Simulation summary

Q: What does rev-vdW-DF2 give for substitutional I at the Si site 2.5 Å below the Ni/Si-terminated NiSi(111) surface (indexed with b < a < c)?
A: The height of I above the clean surface's top atoms is -2.28 Å, the displacement of I from the lattice site is 0.23 Å, the distance from I to the nearest Ni is 2.48 Å, the distance from I to the nearest Si is 2.94 Å, the Bader charge of I is 0.05 e and the largest displacement of a host atom is 0.44 Å.